Computed values

Calculations on Mg$_5$InZn (P4/mmm) with SCAN+rVV10 (remark: doubtful: the k-mesh, or the interpolation on it, may be too coarse) yield a DOS near E$_F$ (about ±0.2 eV) of 0.373 states/eV per atom.

Calculations on Ru$_2$NiCu (R$\bar{3}$m) with r2SCAN meta-GGA yield a DOS near E$_F$ (about ±0.2 eV) of 1.187 states/eV per atom and a Fermi velocity averaged over the Fermi surface of 3.369 10⁵ m/s.

With r2SCAN+rVV10, we obtain for SrScZn$_2$Ga$_2$ (P$\bar{3}$m1) (constrained to the SrYZn$_2$Ga$_2$ lattice) a DOS near E$_F$ (about ±0.2 eV) of 0.389 states/eV per atom.

With r2SCAN+SOC, we obtain for MgScPt (Cmcm) ((001) in-plane biaxial strain of -4.5%) a DOS near E$_F$ (about ±0.2 eV) of 0.555 states/eV per atom, an elastic strain energy of 43.78 meV atom⁻¹ and an average in-plane stress (σ$_{xx}$ + σ$_{yy}$)/2 (tensile > 0) of -8.541 GPa.

Calculations on La2Co4ZnGe3 (P-4m2) with TM yield a DOS near E$_F$ (about ±0.2 eV) of 0.941 states/eV per atom.

With PBEsol+SOC, we obtain for RhCo$_3$Zn$_4$ (P4/mmm) a DOS near E$_F$ (about ±0.2 eV) of 1.301 states/eV per atom, a largest on-site spin moment of 0.984 μB and a highest atom-resolved orbital moment m$_L$ in absolute value of 0.106 μB.

With r2SCAN meta-GGA, we obtain for Pt$_2$Ag$_3$ (Immm) a DOS near E$_F$ (about ±0.2 eV) of 0.396 states/eV per atom.

With r2SCAN meta-GGA, we obtain for AuMgBi (R$\bar{3}$m) a DOS near E$_F$ (about ±0.2 eV) of 0.429 states/eV per atom, a Voigt–Reuss–Hill shear modulus of 14.62 GPa, an E$_{Hill}$ of 40.67 GPa, a Poisson's ratio (Voigt–Reuss–Hill average) of 0.391, an isotropic aggregate V$_P$ of 2.928 km/s and a transverse elastic wave velocity in the polycrystal of 1.240 km/s.